Computed values

We ran r²SCAN ΔSCF on r²SCAN+rVV10 geometries on an O atom (in C4FeO4; bonded to C; O-C 1.15 Å; one of 2 alike) of the adsorbed product of the step Fe(CO)5 → Fe(CO)4* + CO on α-cristobalite SiO2(101) with 4.9 single silanols per nm² (coverage 0.61 per nm²) (remark: not checked against measurements; the product may have lower forms) and found that its initial-state O 1s core-level shift vs. O bonded to C in gas-phase Fe(CO)$_5$, averaged over 5 such atoms is -0.89 eV.

We ran r²SCAN ΔSCF on r²SCAN+rVV10 geometries on an O atom (in CHO2; bonded to C; accepting an H bond from O) of reacted HCOOH (split into CHO2 (on La) and H (on O)) on hydroxylated hexagonal La2O3(0001), with 10.0 OH per nm² (coverage 0.83 per nm²) (remark: its lab check passed, but had no case like this; one of several forms of this termination; the surface is metastable, as it has a lower form; the substrate's O line converged slowly; other products may be lower) and found that its ΔBE_initial(O 1s) vs. substrate peak is 1.30 eV.